{"compound": "K3Cu4Se4", "space_group": "P-6m2", "method": "r²SCAN+rVV10", "calculated energy band gap [eV]": 0.00}